Computed values

Q: What does r2SCAN meta-GGA give for an O atom (bonded to 4 In at 2.06 to 2.42 Å) in amorphous In-Ga-O with In:Ga = 2:1 (defect-free, melt-quenched sample 8) (remark: such values missed their lab check; a learned potential made the glass; the sign means little, as η is near 1)?
A: The oxygen-17 quadrupolar coupling C_Q is 2.24 MHz and the EFG asymmetry parameter η is 0.94.

Q: What does r2SCAN meta-GGA give for an O atom (bonded to 2 Ga and 1 Zn; 3.83 Å from the defect) at interstitial H (charge +1; as a hydroxyl; nearest metals Ga at 2.3 Å, Zn at 2.4 Å, Zn at 2.4 Å, Ga at 2.7 Å and Ga at 3.0 Å) in amorphous mixed oxide of indium, gallium and zinc in the atomic proportions 1:4:1 (remark: such values missed their lab check; a learned potential made the glass)?
A: The oxygen-17 quadrupolar coupling C_Q is 4.25 MHz and the EFG asymmetry parameter η is 0.16.

Q: What does r2SCAN meta-GGA give for an O atom (bonded to 2 In and 2 Zn; 3.58 Å from the defect) at interstitial H (charge -1; as a hydroxyl; nearest metals In at 2.5 Å, In at 2.5 Å, Zn at 2.5 Å, In at 2.6 Å and In at 2.7 Å) in amorphous mixed oxide of indium, gallium and zinc in the atomic proportions 5:1:3 (remark: such values missed their lab check; a learned potential made the glass; it may ionize in a larger cell; metals trap two of the electrons, and in HSE06 such forms are almost never as stable as charge +1; includes a lasting rearrangement of the glass)?
A: The oxygen-17 quadrupolar coupling C_Q is 2.95 MHz and the EFG asymmetry parameter η is 0.29.

Task: estimate the r2SCAN meta-GGA result for an O atom (bonded to 3 Ga at 1.86 to 1.92 Å) (the lower in coupling of 2 such) in glassy Ga2O3 (defect-free, melt-quenched sample 6) (remark: such values missed their lab check; a learned potential made the glass).
Answer: oxygen-17 quadrupolar coupling C_Q 5.72 MHz and EFG asymmetry parameter η 0.38

Task: estimate the r2SCAN meta-GGA result for an O atom (bonded to 2 In and 1 Zn; to 3 In and 2 Zn without the defect; 3.03 Å from the defect) at an O vacancy (charge +2; the missing O was bonded to 2 In and 1 Zn; nearest metals In at 2.3 Å, Zn at 2.4 Å, In at 2.6 Å, Zn at 2.9 Å and In at 3.1 Å) in amorphous mixed oxide of indium, gallium and zinc in the atomic proportions 4:1:1 (remark: such values missed their lab check; a learned potential made the glass).
Answer: oxygen-17 quadrupolar coupling C_Q -2.84 MHz and EFG asymmetry parameter η 0.66

Task: estimate the HSE06 on r2SCAN geometries result for an O atom (of a hydroxyl; neighbours Ga at 1.86 Å (which has 4 O), Ga at 2.04 Å (5 O); H at 1.007 Å; 1.01 Å from the defect) at interstitial H (charge +1; as a hydroxyl; nearest metals Ga at 2.3 Å, Ga at 2.5 Å, Zn at 2.6 Å, Ga at 2.6 Å and Zn at 3.1 Å) in amorphous Ga-Zn-O with Ga:Zn = 5:1 (remark: such values missed their lab check; a learned potential made the glass).
Answer: oxygen-17 quadrupolar coupling C_Q 5.51 MHz and EFG asymmetry parameter η 0.51

Task: estimate the LAK on r2SCAN geometries result for an O atom (of a hydroxyl; neighbours Ga at 1.93 Å (which has 4 O), Zn at 1.98 Å (4 O), In at 2.43 Å (6 O); H at 0.985 Å; 0.99 Å from the defect) at an O vacancy holding two H (charge +2; as one H on metal and a hydroxyl; the missing O was bonded to 2 Ga and 1 Zn; nearest metals Ga at 1.6 Å, Zn at 2.7 Å, Ga at 2.8 Å, Ga at 2.8 Å and Ga at 3.1 Å) in amorphous mixed oxide of indium, gallium and zinc in the atomic proportions 1:2:1 (remark: such values missed their lab check; a learned potential made the glass).
Answer: oxygen-17 quadrupolar coupling C_Q -4.50 MHz and EFG asymmetry parameter η 0.46

Task: estimate the LAK on r2SCAN geometries result for an O atom (bonded to 1 In and 2 Ga; 2.84 Å from the defect) at interstitial H (charge -1; as H on metal; nearest metals In at 1.8 Å, Ga at 1.9 Å, Ga at 2.7 Å, Ga at 3.2 Å and In at 3.2 Å) in amorphous mixed oxide of indium, gallium and zinc in the atomic proportions 2:1:1 (remark: such values missed their lab check; a learned potential made the glass; the structure isn't a minimum in HSE06; usually not the lowest form at this charge; includes a lasting rearrangement of the glass).
Answer: oxygen-17 quadrupolar coupling C_Q 5.43 MHz

Q: What does HSE06 on r2SCAN geometries give for an O atom (bonded to 4 In at 2.09 to 2.33 Å) in amorphous mixed oxide of indium, gallium and zinc in the atomic proportions 3:2:1 (defect-free, melt-quenched sample 8) (remark: such values missed their lab check; a learned potential made the glass)?
A: The oxygen-17 quadrupolar coupling C_Q is 3.49 MHz.

Q: What does LAK on r2SCAN geometries give for an O atom (bonded to 2 In, 1 Ga and 1 Zn; 3.72 Å from the defect) at an O vacancy with one H 5.5 Å away (charge +1; as H on metal; the missing O was bonded to 1 In and 2 Ga; the metals nearest to the vacant site are Ga at 1.8 Å, Ga at 2.1 Å, In at 2.3 Å, Ga at 2.8 Å and Ga at 3.3 Å) in amorphous In-Ga-Zn oxide (In:Ga:Zn = 2:3:1) (remark: such values missed their lab check; a learned potential made the glass; the sign means little, as η is near 1)?
A: The oxygen-17 quadrupolar coupling C_Q is -2.17 MHz.

Task: estimate the HSE06 on r2SCAN geometries result for an O atom (bonded to 4 Zn; 3.82 Å from the defect) at an O vacancy (charge +2; the missing O was bonded to 4 Zn; nearest metals Zn at 2.1 Å, Zn at 2.6 Å, Zn at 2.7 Å, Zn at 2.8 Å and Zn at 3.4 Å) in amorphous Ga-Zn-O with Ga:Zn = 1:5 (remark: such values missed their lab check; a learned potential made the glass).
Answer: oxygen-17 quadrupolar coupling C_Q -2.89 MHz

Q: What does r2SCAN meta-GGA give for an O atom (bonded to 4 In; 2.88 Å from the defect) at an O vacancy holding one H (charge -1; as H on metal; the missing O was bonded to 2 In and 2 Zn; nearest metals Zn at 1.8 Å, In at 1.8 Å, Zn at 2.3 Å, In at 2.3 Å and Zn at 3.3 Å) in amorphous In-Zn-O with In:Zn = 2:1 (remark: such values missed their lab check; a learned potential made the glass; the structure isn't a minimum in HSE06; it may ionize in a larger cell; metals trap two of the electrons, and in HSE06 such forms are almost never as stable as charge +1)?
A: The oxygen-17 quadrupolar coupling C_Q is 2.38 MHz and the EFG asymmetry parameter η is 0.22.